## gaseous Hf(OMe)4(OH2), name: aquatetramethoxohafnium
ωB97X-D3(BJ) results
distance from the Hf centre to the nearest ligand O atom: 1.931 Å
largest Hf–O separation between centre and ligand: 2.406 Å
smallest O–Hf–O bond angle: 73 degrees
widest angle at hafnium between two Hf–O bonds: 169 degrees

## HfO<sub>2</sub> [P2<sub>1</sub>/c, #14], baddeleyite structure, axes a < b < c, β = 100°, in tension along [101], other stresses relaxed
DFT (r2SCAN) results
minimum Hf–O distance at maximum stress among atoms that are neighbors in the unstrained crystal: 2.01 Å
longest Hf-O distance at maximum stress among pairs that are neighbours in the undeformed lattice: 2.43 Å
shortest O–O bond length at peak stress among bonds present in the unstrained crystal: 2.58 Å
largest separation of initially neighboring oxygen atoms at the highest stress reached: 2.60 Å

## gaseous Hf(OMe)4(py), py: pyridine
PBE0-D3(BJ) results
shortest Hf-O bond length (center to ligand): 1.924 Å
longest Hf–O coordination distance at the Hf center: 1.966 Å
Hf-N bond length (central atom to ligand): 2.445 Å
IAO partial charge of the central Hf atom: 1.56 e
net Bader charge on the Hf center: 2.69 e

## gaseous Hf(OMe)4(NH3)
PBE0-D3(BJ) results
shortest Hf-O bond length (center to ligand): 1.920 Å
longest Hf–O coordination distance at the Hf center: 1.965 Å
Hf-N bond length (central atom to ligand): 2.415 Å
IAO partial charge of the central Hf atom: 1.58 e
net Bader charge on the Hf center: 2.69 e

## gaseous Hf(OMe)4(PH3), name: tetramethoxo(phosphine)hafnium
ωB97X-D3(BJ) results
distance from the Hf centre to the nearest ligand O atom: 1.935 Å
largest Hf–O separation between centre and ligand: 1.981 Å
Hf-P internuclear distance: 2.913 Å
smallest O–Hf–O bond angle: 100 degrees
widest angle at hafnium between two Hf–O bonds: 116 degrees
smallest O–Hf–P valence angle: 70 degrees

## gaseous Hf(OMe)4(AsH3), name: (arsine)tetramethoxohafnium
ωB97X-D3(BJ) results
distance from the Hf centre to the nearest ligand O atom: 1.933 Å
largest Hf–O separation between centre and ligand: 1.976 Å
Hf-As internuclear distance: 2.996 Å
smallest As–Hf–O valence angle: 70 degrees
largest As–Hf–O bond angle: 171 degrees
smallest O–Hf–O bond angle: 101 degrees

## gaseous Hf(OEt)4⁻, doublet, anion of: tetraethoxohafnium
ωB97X-D3(BJ) results
remark: the ion is at best metastable
distance from the Hf centre to the nearest ligand O atom: 2.002 Å
largest Hf–O separation between centre and ligand: 2.030 Å
smallest O–Hf–O bond angle: 88 degrees
widest angle at hafnium between two Hf–O bonds: 172 degrees

## gaseous Hf(OMe)4(AsH3)⁻, doublet, rearranged, anion of: (arsine)tetramethoxohafnium
ωB97X-D3(BJ) results
distance between the closest pair of hafnium and oxygen atoms: 2.000 Å
Hf-As internuclear distance: 2.900 Å

## gaseous HfO2⁺, doublet, cation of: hafnium dioxide
ωB97X-D3(BJ) results
distance from the Hf centre to the nearest ligand O atom: 1.710 Å
largest Hf–O separation between centre and ligand: 1.898 Å
angle O-Hf-O: 99 degrees

## gaseous HfO(OH)2⁺, doublet, cation of: dihydroxooxohafnium
ωB97X-D3(BJ) results
distance from the Hf centre to the nearest ligand O atom: 1.867 Å
largest Hf–O separation between centre and ligand: 1.953 Å
smallest O–Hf–O bond angle: 108 degrees
widest angle at hafnium between two Hf–O bonds: 118 degrees

## gaseous HfO(OH)⁻, singlet, anion of: hydroxooxohafnium
ωB97X-D3(BJ) results
distance from the Hf centre to the nearest ligand O atom: 1.781 Å
largest Hf–O separation between centre and ligand: 1.999 Å
angle O-Hf-O: 112 degrees